DFT results

LDA predicts that Sn substituting for As in AsNbO4 (P-1) (1 in 6) (remark: doubtful: it includes the strain energy of another functional's geometry) has an energy of substitution of 0.17 eV.

GGA-PBEsol gives substitutional chlorine on the selenium site in Mg2SeTe (R3m, rhombohedral) (1 out of 16) an energy of substitution of 0.96 eV.